DFT results

pristine Rh(111), surface Rh atom (bonded to 9 Rh, and to Cl of the adsorbate; level with the adsorbate-free surface's top heavy atom; one of 3 alike) beside the adsorbed product of the step AlCl3 → AlCl2* + Cl*, coverage 1.01 per nm² by PBEsol ΔSCF on r2SCAN+rVV10 geometries (remark: its lab check passed, but had no case like this; the product may have lower forms) -> BE(Rh 3d5/2) relative to the Fermi edge with single-line experimental calibration 306.90 eV, Rh 3d5/2 binding energy shift relative to the substrate peak -0.32 eV